{"compound": "Cu₂GeTe₃", "space_group": "Imm2", "system": "-1% isotropic strain within the (010) plane", "method": "DFT-PBEsol", "lowest optical phonon frequency at Γ (imaginary shown as negative) [cm^-1]": 44.51}
{"compound": "SnHg2ZnTe4", "space_group": "P-4m2", "method": "MS-B86bl", "remark": "doubtful: the gap is so narrow that the bands may be crossed or inverted", "calculated band-gap energy [eV]": 0.02}
{"compound": "In3GaP3Sb", "space_group": "Pmm2", "method": "MACE-MPA-0 (machine-learned potential)", "compression modulus [GPa]": 57}
{"compound": "CsCl-type MgTl", "method": "DFT-PBEsol", "remark": "without LO-TO splitting", "top zone-centre optical mode [cm^-1]": 150}
{"compound": "Ga₂Al₂As₃Sb", "space_group": "Cmm2", "method": "GFN1-xTB (tight binding)", "θD^el [K]": 261.7}
{"compound": "Al₂SiTe", "space_group": "I-42d", "method": "DFT-PBEsol", "compression modulus [GPa]": 57}
{"compound": "CdHfO₃", "space_group": "Cmcm", "method": "hybrid DFT (HSE06)", "mass density [g/cc]": 9.149, "average nearest-neighbor distance [Å]": 2.130, "unit-cell parameter a [Å]": 3.134, "b lattice parameter [Å]": 10.20, "c-axis lattice parameter [Å]": 7.698, "avg. NN distance at the Cd site (8 neighbors) [Å]": 2.492}
{"compound": "CdZn₃O₄", "space_group": "R3m", "method": "DFT (r2SCAN)", "formation energy from the elements [eV/atom]": -1.47}
{"compound": "Ca2Au", "space_group": "Cmce", "system": "+1% uniaxial strain along [100]", "method": "r2SCAN+SOC", "volume [A^3/atom]": 34.0}
{"compound": "SrAl₂Zn₂Ga₂", "space_group": "R-3m", "method": "PET-OMat-S (machine-learned potential)", "remark": "without LO-TO splitting", "top zone-centre optical mode [cm^-1]": 229}
{"compound": "KNaCu₂TeSe", "space_group": "C2/m", "method": "r2SCAN+D3(BJ)", "volume [A^3/atom]": 23.2}
{"compound": "TaMo₃CN₃", "space_group": "P3m1", "method": "DFT-PBEsol", "remark": "without LO-TO splitting", "top zone-centre optical mode [cm^-1]": 762}
{"compound": "Zr2PdAu3", "space_group": "P4mm", "method": "OFR2", "formation energy from the elements [eV/atom]": -0.72}
{"compound": "Si₇C", "space_group": "Amm2", "method": "Tersoff (force field)", "volume [A^3/atom]": 17.0}
{"compound": "SnGeSi₄", "space_group": "I-4m2", "system": "under +2.4% shear between [110] and [001]", "method": "hybrid DFT (HSE06)", "calculated minimum direct energy gap [eV]": 0.817}
{"compound": "LiSrBi", "space_group": "P4/nmm", "method": "SOGGA", "remark": "doubtful", "me* [m0]": 0.13}
{"compound": "ZnCdSn2P3As", "space_group": "P1", "method": "hybrid DFT (HSE06)", "maximum first-shell Cd–neighbour separation r_max [Å]": 2.638}
{"compound": "CaAl2S4", "space_group": "I422", "method": "DFT-PBEsol", "remark": "without LO-TO splitting", "top zone-centre optical mode [cm^-1]": 510}
{"compound": "Mo₂SiGe₃", "space_group": "Amm2", "method": "DFT (r2SCAN)", "remark": "doubtful", "λep": 0.102, "electron mean free path (EMFP) at 300 K [nm]": 27.57}
{"compound": "ZrTa₂NbB₄", "space_group": "Pmm2", "method": "DFT-PBEsol", "lowest optical phonon frequency at Γ (imaginary shown as negative) [cm^-1]": 122.8, "λep": 0.230, "electron mean free path (EMFP) at 300 K [nm]": 13.14}
{"compound": "Mg2BiS", "space_group": "R-3m", "method": "DFT-PBEsol", "remark": "without LO-TO splitting", "top zone-centre optical mode [cm^-1]": 308}
{"compound": "chalcopyrite-type ZnGeP₂", "system": "under +1.12% shear between [100] and [001]", "method": "DFT (r2SCAN)", "calculated minimum direct energy gap [eV]": 1.605, "expt.": "unstrained ZnGeP2 (chalcopyrite, I-42d): smallest direct gap 2.37 eV (298 K)"}
{"compound": "Ca₂AsN₃", "space_group": "Cmc2₁", "method": "PET-OMat-S (machine-learned potential)", "θD^el [K]": 471.5}
{"compound": "Au₃Zn", "space_group": "P-6m2", "method": "hybrid DFT (HSE06)", "lowest optical phonon frequency at Γ (imaginary shown as negative) [cm^-1]": 36.61}